Simulation summary

| Compound | Case | Theory | Remark | Result |
|---|---|---|---|---|
| [BOF₃]2− in water | tetrahedral, singlet | ωB97M-V/SMD//B3LYP-D4 with no outer waters | - | HOMO energy -8.820 eV; LUMO energy (may be a diffuse state) 0.990 eV; continuum solvation energy -1025.0 kJ/mol; dipole moment (about the center of mass) 5.09 D |
| [InCl(OH)(H₂O)₄]⁺(aq) | octahedral, singlet | ωB97M-V/SMD//B3LYP-D4 with no outer waters | - | HOMO energy -10.775 eV; LUMO energy (may be a diffuse state) 0.032 eV; continuum solvation energy -368.7 kJ/mol; dipole moment (about the center of mass) 8.25 D |
| aqueous [Ni(C2H2N3)(H2O)5]⁺ | octahedral, triplet, ligand bound by 1 ring N; ligand, in any protonation state: 1,2,3-triazole | ωB97M-V/SMD//B3LYP-D4 with no outer waters | - | HOMO energy -9.346 eV; LUMO energy (may be a diffuse state) 0.532 eV; continuum solvation energy -309.9 kJ/mol; dipole moment (about the center of mass) 8.10 D |
| [Sr(C₅H₇O₂)(H₂O)₆]⁺(aq) | dodecahedral, singlet, ligand bound by 2 carbonyl O; ligand, in any protonation state: acetylacetonate | ωB97M-V/SMD//B3LYP-D4 with no outer waters | - | HOMO energy -8.457 eV; LUMO energy (may be a diffuse state) 0.349 eV; continuum solvation energy -307.1 kJ/mol; dipole moment (about the center of mass) 13.54 D |
| [AuCl₂(OH)(H₂O)] species in an aqueous medium | square planar, singlet | ωB97M-V/SMD//B3LYP-D4 with no outer waters | - | HOMO energy -10.584 eV; LUMO energy (may be a diffuse state) -1.861 eV; continuum solvation energy -84.1 kJ/mol; dipole moment 7.71 D |
| [Hf(HO₂)(OH)₃(H₂O)₂] species in an aqueous medium | distorted pentagonal bipyramidal, singlet, ligand bound by 1 O and 1 OH, protonated at coordinated O; ligand, in any protonation state: peroxide | ωB97M-V/SMD//B3LYP-D4 with no outer waters | - | HOMO energy -10.283 eV; LUMO energy (may be a diffuse state) 0.624 eV; continuum solvation energy -206.6 kJ/mol; dipole moment 14.57 D |
| [Sn(HPO₄)(OH)₄(H₂O)]2− in water | octahedral, singlet, ligand bound by 1 phosphoryl O, protonated at phosphoryl O; ligand, in any protonation state: phosphate | ωB97M-V/SMD//B3LYP-D4 with no outer waters | - | HOMO energy -9.813 eV; LUMO energy (may be a diffuse state) 0.501 eV; continuum solvation energy -854.7 kJ/mol; dipole moment (about the center of mass) 15.40 D |
| [Ga(HO₂)(OH)(H₂O)₄]⁺(aq) | octahedral, singlet, ligand bound by 1 O, protonated at O; ligand, in any protonation state: peroxide | ωB97M-V/SMD//B3LYP-D4 with no outer waters | - | HOMO energy -10.048 eV; LUMO energy (may be a diffuse state) 0.383 eV; continuum solvation energy -360.2 kJ/mol; dipole moment (about the center of mass) 1.72 D |
| aqueous-phase [Y(C₂H₃O₂)(H₂O)₆]2+ | dodecahedral, singlet, ligand bound by 2 carboxyl O; ligand, in any protonation state: acetate | ωB97M-V/SMD//B3LYP-D4 with no outer waters | - | HOMO energy -10.855 eV; LUMO energy (may be a diffuse state) 0.326 eV; continuum solvation energy -936.9 kJ/mol; dipole moment (about the center of mass) 15.76 D |
| CHO₂⁻(aq) | singlet; ligand, in any protonation state: formate | ωB97M-V/SMD//B3LYP-D4 with no outer waters | - | HOMO energy -9.673 eV; LUMO energy (may be a diffuse state) 1.346 eV; continuum solvation energy -293.4 kJ/mol; dipole moment (about the center of mass) 2.60 D |
| aqueous-phase [Fe(H₂O)₆]2+ | octahedral, quintet | ωB97M-V/SMD//B3LYP-D4 with no outer waters | - | HOMO energy -8.986 eV; LUMO energy (may be a diffuse state) 0.289 eV; continuum solvation energy -913.9 kJ/mol; dipole moment (about the center of mass) 6.34 D |
| [Cu(H₃SiO₄)(H₂O)₅]⁺(aq) | octahedral, doublet, ligand bound by 1 O, protonated at O ×3; ligand, in any protonation state: silicate | ωB97M-V/SMD//B3LYP-D4 with no outer waters | - | HOMO energy -10.645 eV; LUMO energy (may be a diffuse state) -0.560 eV; continuum solvation energy -353.0 kJ/mol; dipole moment (about the center of mass) 11.20 D |
| aqueous [WO2Cl2(OH)2]²⁻ | distorted octahedral, singlet | ωB97M-V/SMD//B3LYP-D4 with no outer waters | - | HOMO energy -9.245 eV; LUMO energy (may be a diffuse state) 0.825 eV; continuum solvation energy -778.3 kJ/mol; dipole moment (about the center of mass) 1.49 D |
| [CeF₃(H₂O)₃] species in an aqueous medium | distorted octahedral, doublet | ωB97M-V/SMD//B3LYP-D4 with no outer waters | - | HOMO energy -7.993 eV; LUMO energy (may be a diffuse state) 0.357 eV; continuum solvation energy -287.4 kJ/mol; dipole moment 19.71 D |
| aqueous-phase [Ga(CH₃O₃S)(H₂O)₅]2+ | octahedral, singlet, ligand bound by 1 sulfuryl O; ligand, in any protonation state: methanesulfonate | ωB97M-V/SMD//B3LYP-D4 with no outer waters | - | HOMO energy -11.219 eV; LUMO energy (may be a diffuse state) 0.168 eV; continuum solvation energy -1099.5 kJ/mol; dipole moment (about the center of mass) 27.12 D |
| aqueous [Sr(OH)(H2O)7]⁺ | distorted square antiprismatic, singlet | ωB97M-V/SMD//B3LYP-D4 with no outer waters | - | HOMO energy -10.048 eV; LUMO energy (may be a diffuse state) 0.330 eV; continuum solvation energy -336.2 kJ/mol; dipole moment (about the center of mass) 9.95 D |
| [SnCl₄(H₂O)₂] species in an aqueous medium | octahedral, singlet | ωB97M-V/SMD//B3LYP-D4 with no outer waters | - | HOMO energy -10.760 eV; LUMO energy (may be a diffuse state) -0.866 eV; continuum solvation energy -114.5 kJ/mol; dipole moment 12.02 D |
| [TaO(C₄H₅O₄)(OH)₂(H₂O)₂] species in an aqueous medium | distorted octahedral, singlet, ligand bound by 1 carboxyl O, protonated at carboxyl O; ligand, in any protonation state: succinate | ωB97M-V/SMD//B3LYP-D4 with no outer waters | - | HOMO energy -10.728 eV; LUMO energy (may be a diffuse state) 0.713 eV; continuum solvation energy -189.9 kJ/mol; dipole moment 13.68 D |
| aqueous-phase [Ga(NH₂OH)(OH)(H₂O)₄]2+ | octahedral, singlet, ligand bound by 1 O on N, protonated at amine N; ligand, in any protonation state: hydroxylamine | ωB97M-V/SMD//B3LYP-D4 with no outer waters | - | HOMO energy -11.165 eV; LUMO energy (may be a diffuse state) 0.255 eV; continuum solvation energy -912.9 kJ/mol; dipole moment (about the center of mass) 1.66 D |
| aqueous-phase [Ru(C₂H₃O₂)(H₂O)₅]2+ | octahedral, doublet, ligand bound by 1 carboxyl O; ligand, in any protonation state: acetate | ωB97M-V/SMD//B3LYP-D4 with no outer waters | - | HOMO energy -10.106 eV; LUMO energy (may be a diffuse state) -1.476 eV; continuum solvation energy -962.3 kJ/mol; dipole moment (about the center of mass) 14.80 D |
| aqueous [In(C3H4N2)(H2O)5]³⁺ | octahedral, singlet, ligand bound by 1 ring N, protonated at ring N; ligand, in any protonation state: pyrazole | ωB97M-V/SMD//B3LYP-D4 with no outer waters | a structure keeps a stray imaginary mode | HOMO energy -10.257 eV; LUMO energy (may be a diffuse state) -0.132 eV; continuum solvation energy -1820.9 kJ/mol; dipole moment (about the center of mass) 12.36 D |
| [Ce(C₂H₄O₂)(OH)(H₂O)₇]3+ in water | capped square antiprismatic, singlet, ligand bound by 1 carboxyl O, protonated at carboxyl O; ligand, in any protonation state: acetate | ωB97M-V/SMD//B3LYP-D4 with no outer waters | - | HOMO energy -11.613 eV; LUMO energy (may be a diffuse state) -2.438 eV; continuum solvation energy -1759.5 kJ/mol; dipole moment (about the center of mass) 10.84 D |
| aqueous-phase [Hg(NH₃)₂(H₂O)₃]2+ | trigonal bipyramidal, singlet | ωB97M-V/SMD//B3LYP-D4 with no outer waters | - | HOMO energy -10.977 eV; LUMO energy (may be a diffuse state) 0.199 eV; continuum solvation energy -884.4 kJ/mol; dipole moment (about the center of mass) 6.18 D |
| [Zn(C₆H₄O₂)₂]2− in water | distorted tetrahedral, singlet, ligand bound by 4 phenolic O; ligand, in any protonation state: catecholate | ωB97M-V/SMD//B3LYP-D4 with no outer waters | - | HOMO energy -7.042 eV; LUMO energy (may be a diffuse state) 1.005 eV; continuum solvation energy -694.6 kJ/mol; dipole moment (about the center of mass) 0.04 D |
| [Cu(C₄H₄O₆)(H₂O)₂]- in aqueous media | roughly seesaw, singlet, ligand bound by 2 alcohol OH, protonated at coordinated alcohol O ×2; ligand, in any protonation state: L-tartrate | ωB97M-V/SMD//B3LYP-D4 with no outer waters | - | HOMO energy -8.481 eV; LUMO energy (may be a diffuse state) 0.658 eV; continuum solvation energy -326.7 kJ/mol; dipole moment (about the center of mass) 15.29 D |
| [MoO₃F(OH)]2− in water | distorted trigonal bipyramidal, singlet | ωB97M-V/SMD//B3LYP-D4 with no outer waters | - | HOMO energy -9.739 eV; LUMO energy (may be a diffuse state) 0.994 eV; continuum solvation energy -905.9 kJ/mol; dipole moment (about the center of mass) 1.94 D |
| aqueous-phase [Cr(NO₃)(H₂O)₅]2+ | octahedral, quartet, ligand bound by 1 O; ligand, in any protonation state: nitrate | ωB97M-V/SMD//B3LYP-D4 with no outer waters | - | HOMO energy -11.188 eV; LUMO energy (may be a diffuse state) -0.474 eV; continuum solvation energy -1063.1 kJ/mol; dipole moment (about the center of mass) 22.90 D |
| C₃H₇NO₃(aq) | singlet, protonated at alcohol O and amine N; ligand, in any protonation state: L-serinate | ωB97M-V/SMD//B3LYP-D4 with no outer waters | - | HOMO energy -9.999 eV; LUMO energy (may be a diffuse state) 0.937 eV; continuum solvation energy -175.7 kJ/mol; dipole moment 13.22 D |
| aqueous-phase [Ru(C₇H₆N₂)(OH)(H₂O)₄]2+ | octahedral, doublet, ligand bound by 1 ring N, protonated at ring N; ligand, in any protonation state: benzimidazole | ωB97M-V/SMD//B3LYP-D4 with no outer waters | - | HOMO energy -8.992 eV; LUMO energy (may be a diffuse state) -0.855 eV; continuum solvation energy -856.3 kJ/mol; dipole moment (about the center of mass) 9.04 D |
| [MoO₃F₂(H₂O)]2− in water | distorted octahedral, singlet | ωB97M-V/SMD//B3LYP-D4 with no outer waters | - | HOMO energy -9.581 eV; LUMO energy (may be a diffuse state) 0.965 eV; continuum solvation energy -938.0 kJ/mol; dipole moment (about the center of mass) 6.00 D |
| [Cu(NH₃)₂]⁺(aq) | linear, singlet | ωB97M-V/SMD//B3LYP-D4 with no outer waters | - | HOMO energy -9.398 eV; LUMO energy (may be a diffuse state) 0.705 eV; continuum solvation energy -248.5 kJ/mol; dipole moment (about the center of mass) 0.02 D |
| aqueous [Al(C2H3O2)(H2O)5]²⁺ | octahedral, singlet, ligand bound by 1 carboxyl O; ligand, in any protonation state: acetate | ωB97M-V/SMD//B3LYP-D4 with no outer waters | - | HOMO energy -10.864 eV; LUMO energy (may be a diffuse state) 0.312 eV; continuum solvation energy -943.8 kJ/mol; dipole moment (about the center of mass) 13.37 D |